Computed values

tetragonal TiCoNiCu (space group P4mm) | AM05 | DOS within ~0.2 eV of EF 0.552 states/eV per atom | average Fermi velocity 1.873 10⁵ m/s | largest local spin magnetic moment μ_spin 0.115 μB
hexagonal Yb2Ni12P7 (space group P-6), Se incorporated on the P sublattice (3-fold site), 1 in 14 | PBEsol (remark: doubtful: the average over energy may be far from the value at the Fermi level itself, and can even change the other way) | DOS within ~0.4 eV of EF 1.187 states/eV per atom